Simulation summary

At the DFT (r2SCAN) level, YCu3Ga2 (P6/mmm) shows a mean ε2 of the transitions between bands from 800 to 2500 nm of 30.7, a mean absorption of a small sphere in water from 700 to 1350 nm of 6.5 μm² per μm³ and a mean absorption of a small sphere in water from 400 to 700 nm of 20.4 μm² per μm³.
At the DFT (r2SCAN) level, PtGeO4 (P2/m) shows a net magnetic moment of 0.00 μB/atom.
According to r²SCAN+rVV10, a (001)-oriented surface of NaGaBiSb3 (Pnma) has a surface energy of 0.50 J/m2.
At the r²SCAN+rVV10 level, a (110)-oriented surface of CuHgCdInS4 (I-4) shows a surface energy of 0.56 J/m2.
According to hybrid DFT (HSE06), Ba2SrWO6 (P21/c) has a volume of 15.8 Å³/atom.
At the DFT (r2SCAN) level, Ca3La4Si4S5 (R-3m) shows a volume of 23.3 Å³/atom.
At the DFT (r2SCAN) level, rock-salt yttrium monosulphide (Fm-3m) shows a spin polarisation of the current, negative for the minority spin of 0.00 %, a lowest plasma frequency of any direction of 6.93 eV, a highest plasma frequency of any direction of 6.93 eV, a resistivity times mean free path of 10.0 10⁻¹⁶ Ω m², a resistivity times mean free path, along the best axis of 10.0 10⁻¹⁶ Ω m² and a resistivity times mean free path, along the worst axis of 10.0 10⁻¹⁶ Ω m².
According to DFT (r2SCAN), MgMnSn (Pnma) has a volume of 21.3 Å³/atom.